Task: estimate the SevenNet-0 (machine-learned potential) result for ReFe₂In [No. 225].
Answer: formation energy 0.33 eV/atom

Q: What does HSE06 give for CaPtAs₂O₈ [No. 12]?
A: The computed band gap is 3.31 eV.